Calculated properties

At the level of a mean-field microkinetic model on optB88-vdW//rev-vdW-DF2 (worse than guessing on published processes), thermal ALD of Ni2Al3 on Al-terminated Ni2Al3(10-11) from NiCp2, then Al(N(CH3)2)3, then H2 (doses: 10 Pa for 2 s then 100 Pa for 10 s then 100 Pa for 10 s, with 5 s purges) (remark: this model missed its lab check; the model has no sink for the precursor's carbon, so any that stays limits growth; saturation is unsure, as dense layers rebuild the surface; no growth of Ni2Al3, with solid C favoured; that may be false, as this functional puts deposition too far uphill) shows a net per-cycle Al growth at 200 °C of 0.00 atoms/nm², a net per-cycle Ni growth at 200 °C of 0.00 atoms/nm², a net per-cycle Al growth at 300 °C of 0.00 atoms/nm² and a net per-cycle Ni growth at 300 °C of 0.00 atoms/nm².
According to a mean-field microkinetic model on optB88-vdW//rev-vdW-DF2 (worse than guessing on published processes), thermal ALD of NiAl on Al-terminated NiAl(100) from Ni(tmeda)Cl2, then AlI3, then H2 (doses: 10 Pa for 2 s then 100 Pa for 10 s then 100 Pa for 10 s, with 5 s purges, tmeda: tetramethylethylenediamine) (remark: this model missed its lab check; growth from the precursor alone may be false; the precursor already loosens a ligand as it lands; the model has no sink for the precursor's carbon, so any that stays limits growth; self-limited growth, off the film's composition) has a net per-cycle Al growth at 300 °C of 0.00 atoms/nm² and a net per-cycle Ni growth at 300 °C of 0.64 atoms/nm².
According to a mean-field microkinetic model on r²SCAN+rVV10//rev-vdW-DF2 (worse than guessing on published processes), thermal ALD of RuAl on Al-terminated RuAl(100) from Ru(Me-amd)2(CO)2, then Al(N(CH3)2)3, then H2 (doses: 10 Pa for 2 s then 100 Pa for 10 s then 100 Pa for 10 s, with 5 s purges, Me-amd: N,N'-dimethylacetamidinate) (remark: this model missed its lab check; depends on steps whose barriers are unknown; growth from the precursor alone may be false; the precursor already loosens a ligand as it lands; the model has no sink for the precursor's carbon, so any that stays limits growth; no growth of RuAl, with solid Al2O3 favoured; that may be false, as this functional puts deposition too far uphill) has a net per-cycle Al growth at 300 °C of 0.033 atoms/nm².